First-principles data

Q: What does r2SCAN+rVV10 with HSE06 band edges give for orthorhombic CaTiO3 (001) on tetragonal CuInS2 (110)?
A: The VBO (CaTiO3 relative to CuInS2) is -2.53 eV and the CBO (CaTiO3 relative to CuInS2) is 0.211 eV.

Q: What does r2SCAN+rVV10 with HSE06 band edges give for P4/nmm WO3(001) on P-31m BaSb2O6(10-12)?
A: The VBO (WO3 relative to BaSb2O6) is -0.227 eV and the CBO (WO3 relative to BaSb2O6) is -3.43 eV.

Q: What does r2SCAN+rVV10 give for Pt(111) on Y2SiO5(−111) (X2 oxyorthosilicate structure)?
A: The interfacial separation is 2.10 angstrom.

Q: What does r2SCAN+rVV10 give for an orthorhombic HfSi (001)/cubic C (110) junction, fit 2?
A: The shortest interfacial contact distance is 1.90 angstrom.

Q: What does r2SCAN+rVV10 give for a cubic BaTe (100)/rhombohedral Bi2Se3 (0001) junction?
A: The work of separation W_sep is 0.358 J m⁻², the shortest interfacial contact distance is 3.56 angstrom and the interfacial dipole is -0.469 eV.

Task: estimate the r2SCAN+rVV10 with HSE06 band edges result for a hexagonal Ru (0001) contact to rhombohedral LaAlO3 (0001) (remark: this method failed a lab check: a barrier's change between two metals on one substrate).
Answer: n-type barrier height 1.65 eV and p-type barrier height 3.59 eV

Q: What does r2SCAN+rVV10 give for a tetragonal Y2BiO2 (103)/cubic HfN (100) junction?
A: The work of separation W_sep is 1.64 J m⁻², the shortest interfacial contact distance is 2.07 angstrom and the work function of Y2BiO2 minus that of HfN is 1.66 eV.

Q: What does r2SCAN+rVV10 give for a cubic SrS (100)/TiO2 (100) [P42/mnm] junction?
A: The work of separation W_sep is 0.342 J m⁻², the shortest interfacial contact distance is 2.63 angstrom and the interfacial dipole is -0.551 eV.

Q: What does r2SCAN+rVV10 give for the HfSSe/HfSeS vdW heterojunction?
A: The binding energy per unit area is 13.7 meV/Å^2, the interlayer spacing is 3.36 angstrom and the interfacial dipole is 0.00516 eV.

Task: estimate the DFT-r2SCAN result for La3Ti4O12 (R32) (remark: the magnetic order is undecided).
Answer: net spin moment 0.00 μ_B/atom

Task: estimate the r2SCAN with HSE06 band edges result for RhSi on a Ga2AsSb (001) substrate (remark: this method failed a lab check: a barrier's change between two contacts on one III–V crystal; this method failed a lab check: a barrier's change between two nitrides or other such compounds on Si or Ge).
Answer: n-type barrier height 0.251 eV and p-type barrier height 0.161 eV

Q: What does r2SCAN+rVV10 give for an orthorhombic SiS2 (110)/cubic AlAs (110) junction?
A: The work of separation W_sep is 0.234 J m⁻², the shortest interfacial contact distance is 2.67 angstrom and the interfacial dipole is -0.789 eV.